First-principles data

Q: What does r²SCAN+rVV10//rev-vdW-DF2 give for NiCp2 adsorbed on Ni/Si-terminated NiSi(111) precovered with 3.9 I per nm² (slab area 1.54 × 10⁻¹⁴ cm² per cell) (remark: the same calculation in rev-vdW-DF2 missed its lab check on clean surfaces)?
A: The Ead (negative = bound) is -1.19 eV and the change in E_ads with respect to the pristine surface (positive = less strongly bound) is 0.57 eV.

Task: estimate the r²SCAN+rVV10//rev-vdW-DF2 result for H2O on CO/Ir(111) at a precoverage of 7.8 CO/nm² (slab area 1.03 × 10⁻¹⁴ cm² per cell) (remark: the same calculation in rev-vdW-DF2 missed its lab check on clean surfaces).
Answer: Ead (negative = bound) -0.52 eV

Q: What does r²SCAN+rVV10 give for NH2 adsorbed on α-cristobalite SiO2(101) with 4.9 NH2 per nm² (0.61 intact molecules per nm²) (remark: not checked against measurements; the surface is metastable, as it has a lower form)?
A: The energy of adsorption, negative when adsorption is favorable is -0.43 eV.

Task: estimate the optB88-vdW//rev-vdW-DF2 result for AlCl3 adsorbed on Al/Ni-terminated NiAl(110) precovered with 3.0 (EtCp) per nm² (slab area 1.64 × 10⁻¹⁴ cm² per cell) (remark: the same calculation in rev-vdW-DF2 missed its lab check on clean surfaces).
Answer: Ead (negative = bound) -1.48 eV

Q: What does r²SCAN+rVV10 give for hexafluoroacetylacetone (enol) adsorbed on Si(110), with one H on each top Si atom (coverage 0.80 per nm², intact) (remark: not checked against measurements; at best metastable, as a reacted form is lower in r2SCAN+rVV10)?
A: The energy of adsorption, negative when adsorption is favorable is -0.46 eV.

Task: estimate the RPBE//rev-vdW-DF2 result for HCOOH on acac-precovered Rh(111) (1.9 acac/nm²) (1.57 nm² cell, acac: acetylacetonate) (remark: the same calculation in rev-vdW-DF2 missed its lab check on clean surfaces).
Answer: Ead (negative = bound) 0.08 eV

Q: What does optB88-vdW//rev-vdW-DF2 give for atomic F adsorbed on Si-terminated MnP-type RhSi(011) (axes b < a < c) precovered with 15.2 Si per nm² (1.58 nm² cell) (remark: the same calculation in rev-vdW-DF2 missed its lab check on clean surfaces)?
A: The Ead (negative = bound) is -5.44 eV and the change in E_ads with respect to the pristine surface (positive = less strongly bound) is 0.05 eV.

Q: What does RPBE-D3//r²SCAN+rVV10 give for AsH3 adsorbed on GaN(0001) with NH2 on 3/4 of the top Ga atoms and NH3 on the remaining 1/4 (0.95 intact molecules per nm²) (remark: not checked against measurements; the slab has an unscreened polarization field)?
A: The energy of adsorption, negative when adsorption is favorable is -0.22 eV.